Calculated properties

With r2SCAN+U, we obtain for monoclinic potassium neptunium bromide (K3NpBr6) in P21/c a net magnetization of 0.40 Bohr magnetons per atom.
With r2SCAN+rVV10, we obtain for orthorhombic intermetallic La5In2Bi2 in Cmce a net magnetization of 0.11 Bohr magnetons per atom.
With r2SCAN, we obtain for monoclinic barium titanium ruthenium oxide (Ba2Ti3Ru4O18) in P21/c a net magnetization of 0.00 Bohr magnetons per atom.
Calculations on triclinic potassium cadmium iron chloride (K2CdFeCl6) in P-1 with r2SCAN+U+rVV10 yield a net magnetization of 0.00 Bohr magnetons per atom.
With r2SCAN, we obtain for orthorhombic intermetallic HfTi2Mn in Immm a net magnetization of 0.00 Bohr magnetons per atom.
Calculations on tetragonal intermetallic Sc2MgCo2 in P4/m with r2SCAN yield a net magnetization of 0.22 Bohr magnetons per atom.
Calculations on Rb2PaI8 in C2/m with r2SCAN+rVV10 yield a net magnetization of 0.00 Bohr magnetons per atom.
With r2SCAN, we obtain for hexagonal tantalum vanadium germanide (Ta3V2Ge3) in P63/mcm a net magnetization of 0.00 Bohr magnetons per atom.
Calculations on monoclinic intermetallic CoRh6Zn in C2/m with r2SCAN yield a net magnetization of 0.00 Bohr magnetons per atom.
With r2SCAN+U, we obtain for tetragonal potassium cerium rhenium oxide (K2CeReO6) in P4mm a net magnetization of 0.00 Bohr magnetons per atom.
With r2SCAN, we obtain for tetragonal intermetallic VFeGa in I4mm a net magnetization of 0.22 Bohr magnetons per atom.
With r2SCAN+U, we obtain for tetragonal cerium americium vanadium oxide (CeAmV2O8) in I-4m2 a net magnetization of 0.58 Bohr magnetons per atom.